Computed values

According to SG4, BeZnS2 [I-42d] (remark: without LO-TO splitting) has a highest Γ-point phonon frequency of 576 cm^-1.
At the GW (G0W0 from r2SCAN) level, BaBiO$_{2}$I [I4mm] shows a calculated electronic band gap of 2.93 eV.
At the r2SCAN level, Ti$_{2}$GaC [R3m] shows a calculated electronic band gap of 0.00 eV.
At the GFN1-xTB (tight binding) level, Al5P2As2Bi [R3m] (-1% biaxial strain in the (0001) plane) shows an E$_{strain}$ of 1.729 meV atom⁻¹ and a mean in-plane stress σ$_{∥}$ (positive = tensile) of -1.080 GPa.